Computed values

Crystal; Case; Functional; Remark; Result
unfunctionalized NiAl(110); ordered monolayer of the thiol C6H5F9S (R-SH → RS* + ½ H2, R = 1H,1H,2H,2H-perfluorohexyl); BEEF-vdW on rev-vdW-DF2 geometries; this kind of calculation missed its lab check; packing density with the lowest energy per molecule (out of 2.47, 2.89 and 3.46) 3.46 molecules/nm²
clean α-Al2O3(1-102) surface; ordered monolayer of the carboxylic acid C7H6O2 (R-COOH → RCOO* + H*, R = phenyl, H* on a surface anion); BEEF-vdW on rev-vdW-DF2 geometries; this kind of calculation missed its lab check; packing density with the lowest energy per molecule (out of 2.74 and 4.11) 4.11 molecules/nm²